| Compound | Symmetry | Theory | Result |
|---|---|---|---|
| Ag7Au2 | C2/m | PET-OMat-S (machine-learned potential) | Hill shear modulus 21.57 GPa; Hill Young's modulus EH 60.22 GPa; max. Γ phonon freq. (computed cell) 155.0 cm^-1; isotropic Poisson ratio (VRH) 0.396; longitudinal sound velocity vl (polycrystalline) 3.248 km/s; shear sound speed (polycrystalline) 1.347 km/s |
| Mg6TeSe5 | C2/m, monoclinic | HSE06 | Hill shear modulus 42.24 GPa; Hill Young's modulus EH 103.5 GPa; ΔH_mix relative to MgSe (Fm-3m) and MgTe (Fm-3m) 17.83 meV atom⁻¹; isotropic Poisson ratio (VRH) 0.225; longitudinal sound velocity vl (polycrystalline) 5.241 km/s; shear sound speed (polycrystalline) 3.124 km/s |
| HfRuSi | Pnma, orthorhombic | PET-OMAD-S (machine-learned potential) | Hill shear modulus 88.01 GPa; Hill Young's modulus EH 228.2 GPa; isotropic Poisson ratio (VRH) 0.296; longitudinal sound velocity vl (polycrystalline) 5.255 km/s; shear sound speed (polycrystalline) 2.827 km/s; θD^el 377.2 K |
| Zn8S2TeSe5 | Pm | Stillinger-Weber (force field) | Hill shear modulus 33.74 GPa; Hill Young's modulus EH 88.51 GPa; max. Γ phonon freq. (computed cell) 432.0 cm^-1; ΔH_mix relative to Zn4STe3 (R3m) and Zn4SSe3 (R3m) 10.21 meV atom⁻¹; isotropic Poisson ratio (VRH) 0.312; longitudinal sound velocity vl (polycrystalline) 4.952 km/s |